Simulation summary

When the ZrNiSi (100) surface [Imm2] (9.8 Å film) is calculated with HSE06, the work function is 4.21 eV.
We ran r2SCAN on a thin (001)-oriented layer of MoNi2 (about 8 Å thick ({0001} on the underlying hexagonal axes), with Cu for the outermost Ni) and found that its calculated band gap is 0.00 eV.
We ran PET-OMat-S (machine-learned potential) on neutral Ga_As in GaAlPAs [Pmm2] (32-atom cell, from the pure elements) and found that its formation energy is 2.53 eV.
When Y2GeCl2 [P-3m1] is calculated with rVV10 (remark: without LO-TO splitting), the highest zone-center phonon is 239 cm-1.
We ran r2SCAN+D4 on neutral V_As (next to 3 Cu) in Sr2AgCuAs2 [P-6m2] (24-atom cell, from the pure elements) and found that its formation energy is 4.12 eV.
When In substituting for Zn in ZnAl2Te4 [P-42m] (1 in 4) is calculated with PBEsol (remark: doubtful: the moment doesn't fit the electron count, so bands are partly filled on this k-mesh), the calculated widest gap near the Fermi level is 1.097 eV and the calculated gap between filled and empty levels is 0.000 eV.
We ran rVV10 on Cu_Hf in CdI2-type HfS2 (1 in 9) (remark: doubtful) and found that its net spin moment of the cell is 0.309 μB and its largest spin moment on one atom is 0.065 μB.
We ran PET-OMat-S (machine-learned potential) on the (110) surface of PtAu [P4/nmm] (7.9 Å film) and found that its surface energy is 1.38 J/m2.
We ran sX-LDA on the CsHgFCl2 (010) surface [P2_1/m] (6.7 Å film) (remark: doubtful: the cells may differ in a second way, such as a distortion that only some of them made, so their differences needn't come from the stated change) and found that its electron affinity is 3.18 eV.
We ran PBEsol on LaSbO4 [C2/c] and found that its elastic Debye temperature is 430.5 K.
We ran r2SCAN+SOC on neutral V_Pt (site 2 of 3) in Ca2Pt4Ga3Al [P-4m2] (30-atom cell) and found that its density of states within about 0.4 eV of the Fermi level is 0.425 states/eV per atom.
When Ti4SnC2P [P-6m2] is calculated with HSE06, the density of states within about 0.2 eV of the Fermi level is 0.239 states/eV per atom.